DFT results

Crystal  Space group  Functional  Remark  Energy relative to the composition-weighted average of Bi₄Se₄TeS and Sc₄Se₄TeS in their C2/m forms [meV/atom]
BiSc₃Se₄TeS  Cm, No. 8  B3LYP  doubtful: it includes the strain energy of another functional's geometry  8.252
Bi₃ScSe₄TeS  Cm, No. 8  LAK  doubtful: it includes the strain energy of another functional's geometry  -3.287